| Compound | Symmetry | System | Functional | Remark | Substitutional energy [eV] |
|---|---|---|---|---|---|
| Cl2CsO6Rb | R3m, #160 | iodine substituting for chlorine (site 2 of 2), 1/6 substitution | r²SCAN | doubtful: it includes the strain energy of another functional's geometry | -1.16 |
| N3Ti2V | I4/mmm, #139 | iron substituting for vanadium, 1/5 substitution | GGA-PBEsol | - | 2.25 |
| cadmium chromium sulfide (CdCr2S4) | I4_1/amd, #141 | copper substituting for cadmium, 1/4 substitution | PET-OMat-S (machine-learned potential) | - | 0.70 |
| Sn2SSeTe2 | P3m1 | Cl substituting for Te (site 1 of 2), 1 in 8 | r²SCAN+rVV10 | doubtful: it includes the strain energy of another functional's geometry | -1.49 |
| CdMgO3Zn | P2_1/m, #11 | gallium substituting for cadmium, 1/4 substitution | PET-OMat-S (machine-learned potential) | doubtful: it relaxed to a cell whose proportions differ from the given one's by over 8% | -0.12 |
| fluorite-type CoSi2 | Fm-3m | Al substituting for Si, 1 in 16 | r²SCAN+rVV10+SOC | doubtful: it includes the strain energy of another functional's geometry | 0.28 |
| C15 ScIr2 | Fd-3m | Lu substituting for Sc, 1 in 8 | r²SCAN+rVV10 | doubtful: it includes the strain energy of another functional's geometry | -0.31 |
| Al3Ga2P5 | Cm, #8 | silicon substituting for gallium, 1/6 substitution | PBEsol+D3(BJ) | doubtful: it includes the strain energy of another functional's geometry | 1.08 |
| WMo3S3Se5 | P3m1 | As substituting for S (site 3 of 3), 1 in 9 | PET-OMat-S+D3(BJ) (machine-learned potential) | - | 1.56 |
| CdHgSeTe | P3m1, #156 | indium substituting for cadmium, 1/9 substitution | AM05 | doubtful: it includes the strain energy of another functional's geometry | 0.23 |
| AlGa3Mg2O8 | Imm2, #44 | silicon substituting for gallium (6-fold site), 1/6 substitution | LDA | - | 0.04 |
| GeSi4 | Cm, #8 | aluminum substituting for silicon (site 1 of 8), 1/24 substitution | GGA-PBEsol | doubtful: it includes the strain energy of another functional's geometry | 0.76 |